Within r2SCAN+rVV10, Rh replacing W in 2H-WSe$_{2}$ [No. 194] is found to have a distance from the Rh atom to its nearest neighbour, Se (charge +1) of 2.45 Å, a displacement of the Rh atom from the lattice site (charge +1) of 0.24 Å, a distance from the Rh atom to its nearest neighbour, Se (charge -1) of 2.40 Å and a displacement of the Rh atom from the lattice site (charge -1) of 0.60 Å.